DFT results

5-atom Cu nucleus on H-terminated Si(111) (1 H per top Si), lowest-energy structure found, unreacted with the surface | rev-vdW-DF2 (remark: the same calculation in r2SCAN+rVV10 missed its lab check; an atom lies within the surface; includes the cost of raising sunken adatoms to the surface; includes a change of depth between the clusters; a larger cell may hold a lower, longer shape; rests on an intact structure that is metastable against reacting with the surface) | energy to remove one atom from the cluster as an isolated adatom 0.55 eV